Computed values

rhombohedral LaAlO3, defect pair of Sr substituting for La and Ca substituting for La (Sr_La–Ca_La) by HSE → binding energy (positive if they attract) (Fermi level at mid-gap) -0.15 eV, binding energy (positive if they attract) (Fermi level at the conduction band's bottom) -0.15 eV